[PBEsol+DMFT] InPdTi (space group Cmcm): calculated band gap = 0.00 eV
[HSE] GaIn₃Sc₃N₇ (space group R3m), -0.5% biaxial strain in the (0001) plane: calculated band gap = 1.68 eV
[DD-r2SCANH] Y2ScGaN4 (space group Pmmm), on the lattice of Y2ScInN4: calculated band gap = 1.40 eV
[HSE] Al₃Rh₅ (space group Cmmm): calculated band gap = 0.00 eV
[HISS+SOC] Ag₂YLa (space group P4/mmm): calculated band gap = 0.00 eV
[r²SCAN] SrCaNCl (space group R-3m): calculated band gap = 2.43 eV
[GGA-PBEsol] In₃AlN₂PAs (space group P1) (remark: doubtful: the gap is so narrow that the bands may be crossed or inverted): calculated band gap = 0.10 eV
[MS0] Al₂Ga₂PbBaSe₈ (space group P422): calculated band gap = 2.23 eV
[HISS] MoTa₂N₃ (space group R32), +2% uniaxial strain along [0001], other dimensions held: calculated band gap = 0.00 eV
[vdW-DF-cx] BaCaCu (space group P4/nmm): calculated band gap = 0.00 eV
[HSE] PbGeSi3 (space group R3m), on the lattice of SnGeSi3: calculated band gap = 0.00 eV
[PBE0] InB₄NAs₄ (space group R3m), +1.2% biaxial strain in the (10-10) plane: calculated band gap = 1.48 eV
[HSE] Ba2HfS4 (space group I4/mmm), -1.5% biaxial strain in the (001) plane: calculated band gap = 1.44 eV
[HSE] TaAlBa₂O₆ (space group P4/mmm): calculated band gap = 2.34 eV
[r²SCAN] Al₅BN₆ (space group P31m), +1% uniaxial strain along [0001]: calculated band gap = 5.28 eV
[AM05] ZrAg₂Cl₆ (space group R-3): calculated band gap = 2.50 eV